Computed values

crystal; symmetry; case; method; remark; result
bare monoclinic HfO2(-111); -; reaction ZrCp(NMe2)3 → Zr(C5H5)(NMe2)2* + NMe2* (dissociative adsorption), 1.31 nm² cell; r2SCAN+rVV10; "not checked against measurements; a more strongly bound state lies off this path"; adsorption energy before reaction (negative if bound) -2.91 eV
reaction Mo(N(CH3)2)4* → Mo(N(CH3)2)3* + N(CH3)2* on Si-terminated tetragonal MoSi2(112) precovered with 4.8 H per nm²; -; 1.65 nm² cell; RPBE//rev-vdW-DF2; "the saddle has no imaginary mode on a rigid slab; the surface itself rearranges; any barrier to entering the layer is left out"; energy of the transition state relative to the gas-phase reactant 0.30 eV
amorphous phase of In-Ga-Zn-O with 10:1:1 cation stoichiometry; -; O atom (of those within 4 Å) whose 1s level changes most at an O vacancy (charge +2); LAK with a full core hole on r2SCAN geometries; "such values missed their lab check; a learned potential made the glass; some sites aren't minima in HSE06; some sites include a lasting rearrangement of the glass"; "onset of the O K-edge absorption (where the cross-section reaches 0.25 Mb, with 1 eV broadening, calibrated to ZnO's measured peak, mean over the 8 sites where it's bonded to 3 In and 1 Zn) 531.14 eV; onset of the O K-edge absorption (where the cross-section reaches 0.25 Mb, with 1 eV broadening, calibrated to ZnO's measured peak, mean over the 10 sites where it's bonded to 4 In) 531.28 eV; centroid of the O K-edge absorption (over 528 to 548 eV, with 1 eV broadening, calibrated to ZnO's measured peak, mean over 33 sites) 538.20 eV; centroid of the O K-edge absorption (over 528 to 548 eV, with 1 eV broadening, calibrated to ZnO's measured peak, lowest of 33 sites) 537.64 eV; centroid of the O K-edge absorption (over 528 to 548 eV, with 1 eV broadening, calibrated to ZnO's measured peak, highest of 33 sites) 538.71 eV; scatter (1σ) of the centroid of the O K-edge absorption (over 33 sites) 0.25 eV"
gaseous TiCl3(NHMe); -; name: trichloro(methylamido)titanium; G0W0@ωB97X-D3(BJ)//ωB97X-D3(BJ); not checked against measurements; "binding energy of occupied level 1 (counted from the highest, with levels of like energy grouped) 10.2 eV; binding energy of occupied level 2 (counted from the highest, with levels of like energy grouped) 11.4 eV; binding energy of occupied level 3 (counted from the highest, with levels of like energy grouped) 11.9 eV; binding energy of occupied level 4 (counted from the highest, with levels of like energy grouped) 12.0 eV; binding energy of occupied level 5 (counted from the highest, with levels of like energy grouped) 12.4 eV; binding energy of occupied level 6 (counted from the highest, with levels of like energy grouped) 12.5 eV"
a shorted capacitor of polar (Pca21) Hf0.5Zr0.5O2 (111) between Ir(111) electrodes; -; 6 cation planes thick, ordered alloy, fcc Ir strained to fit the film, abrupt single-domain model, polarization counted from cubic fluorite, with 1 O added for each outermost cation at its top interface, polarized away from the top interface; TASK on r2SCAN+rVV10 geometries; not checked against measurements; shift of the top interface's electron barrier from the stoichiometric interface's 1.34 eV
a bilayer of ZrSSe (Se-Zr-S from the bottom) on ZrS2 with its upper layer shifted 5/12 of the cell's long diagonal from AbC CaB stacking; -; sites lettered from the bottom, anions in capitals, strained to a common lattice, AbC AbC is at 1/3; r2SCAN+rVV10; not checked against measurements; "energy relative to AbC AbC stacking 11.82 meV per unit cell; interlayer spacing between the facing atomic planes 3.118 Å; electrostatic potential step (vacuum above minus below) 52.5 mV"
AlN(10-10) with 1 ML of NH2 on Al and 1 ML of H on N (1 ML = one per top-layer atom of that element); -; "W atom (in F5W; bonded to 5 F, and to 2 N of the surface) of reacted WF6 (split into F5H2NW (with NH2 from the slab, on N) and F (on Al)), coverage 1.08 per nm²"; PBEsol ΔSCF on r2SCAN+rVV10 geometries; "its lab check passed, but had no case like this; its calibration, in a metal, may not carry over; other products may be lower; less sure, as electrons probably drifted into a level that the hole pulls down; functionals disagree widely; less sure for a transition metal in a compound"; core-level W 4f7/2 binding energy (from the vacuum level of the adsorbate-free surface, calibrated to one measured line) 40.25 eV
TaN(001)–amorphous Al2O3–TaN(001) junction; -; mean line of the regular Al atoms 3 to 5.5 Å from the metal in the amorphous Al2O3 in a stack; LAK ΔSCF on r2SCAN geometries; "one small model of the interface; the stack has a lower, rebuilt form; the oxide's binding energies are probably too high"; core-level Al 2p binding energy (from the Fermi level, calibrated to one measured line) 76.30 eV
amorphous Ga-Zn mixed oxide with a molar Ga-to-Zn ratio of 5:1; -; "O atom (bonded to 2 Ga and 1 Zn; 3.24 Å from the defect) at an O vacancy holding one H (charge +1; as H on metal; the missing O was bonded to 3 Ga; nearest metals Ga at 1.7 Å, Ga at 2.7 Å, Ga at 2.8 Å, Ga at 3.1 Å and Ga at 3.4 Å)"; LAK on r2SCAN geometries; "such values missed their lab check; a learned potential made the glass"; quadrupole coupling C_Q of ¹⁷O 4.16 MHz
SiO2 on 4H-SiC(11-20); -; "C atom (bonded to 3 Si at 1.77 to 1.78 Å; 2.1 Å from the defect's centre; 2.0 Å into the 4H-SiC from the interface) at a Si vacancy (charge -3; spin moment 1 μB; 3.8 Å into the 4H-SiC from the interface) in a stack"; PBEsol ΔSCF on HSE06 geometries; "atoms' shifts narrowly missed their lab check; one small model of the interface"; "initial-state part of the C 1s shift (relative to the mean line inside the 4H-SiC without the defect) -2.78 eV; final-state (screening) part of the C 1s shift (relative to the mean line inside the 4H-SiC without the defect) -0.03 eV"
bilayer of SnSSe (Se-Sn-S from the bottom) on SnSSe (S-Sn-Se from the bottom) sliding from AbC AcB to AbC BaC stacking; -; sites lettered from the bottom, anions in capitals; optB86b-vdW; "the same calculation in r2SCAN+rVV10 missed its lab check; sensitive to the choice of valence shells"; width of a shear domain wall (Frenkel-Kontorova model) 3.30 nm
solid W(C5H4tBu)2Cl2; -; molecular crystal, space group P21, hypothetical packing copied from the Mo analogue; rev-vdW-DF2; -; "density 1.908 g/cm³; lattice constant along the unique axis 10.434 Å; lowest optical phonon wavenumber at Γ 25 cm-1"
aqueous cleavage of the Ge-O bond of Ge(GeH3)(OH)2-OGeH3 (a cluster model of germanium's native oxide) by water; -; 3 further explicit waters, in pure water, an alternative to the lowest path found, associative path; ωB97M-V/SMD//B3LYP-D4; this method missed its lab check; Gibbs energy barrier at 25 °C (largest rise from the reactants or any minimum reached first) 91.8 kJ/mol
bilayer of BiTeBr (Te-Bi-Br from the bottom) sliding from AbC AbC to AbC BcA stacking; -; sites lettered from the bottom, anions in capitals; LDA; not checked against measurements; peak interlayer shear stress (out of AbC AbC stacking) 385 MPa
C; Fd-3m; Se migration by the vacancy mechanism, path: the lowest for long-range travel, on C's site, paired with a vacancy of C, charge 0; PBEsol; depends on the cell's size; migration barrier 8.45 eV
cubic Mo; No. 229; foreign Ge atom on the (110) crystal face, unreconstructed, with the step along [1-11], on the vicinal (5 4 -1) surface with terraces 11.5 Å wide, one Ge per 8.1 Å of step, relative to Ge in place of a top-layer Mo atom in the terrace's middle; PBEsol; not checked against measurements; "site energy (in place of a step-edge Mo atom) -0.31 eV; site energy (in place of a top-layer Mo atom at the step's foot) 1.01 eV; site energy (attached to the step as an adatom, with the extra Mo atom at the bulk's energy) -0.05 eV; site energy (as an adatom on the terrace, with the extra Mo atom at the bulk's energy) 0.69 eV"